Calculated properties

Within HSE06 hybrid DFT, a neutral Y vacancy in YCoAl5 (P4/mmm) (28-atom cell) is found to have a density of states within about 0.4 eV of the Fermi level of 0.282 states/eV per atom.
HfOsAs (P$\bar{6}$2m) was studied in HSE06 hybrid DFT, where its density of states within about 0.2 eV of the Fermi level equals 0.452 states/eV per atom.
Within GW (G₀W₀@r2SCAN), FeAs2O (Pmc21) (remark: doubtful) is found to have a theoretical gap between filled and empty levels of 0.468 eV.
Within DFT (PBEsol), MnCr$_{2}$TaO$_{8}$ (Cmmm) (remark: not the ground state) is found to have a density of states within about 0.4 eV of the Fermi level of 0.395 states/eV per atom, a spin polarisation near the Fermi level of 52.07 %, a shear modulus (Hill average) of 103.6 GPa, a Young's modulus (Hill average) of 270.3 GPa, a largest spin moment on one atom of 2.659 μB and a Poisson's ratio (Hill average) of 0.304.